Within SevenNet-0 (machine-learned potential), Sn2ZnNi9 (#123) (remark: without LO-TO splitting) is found to have a highest phonon wavenumber at q = 0 (without LO–TO splitting) of 244 cm⁻¹.
Zr5Se3S (Cm) was studied in MACE-MPA-0 (machine-learned potential) (remark: without LO-TO splitting), where its highest phonon wavenumber at q = 0 (without LO–TO splitting) equals 254 cm⁻¹.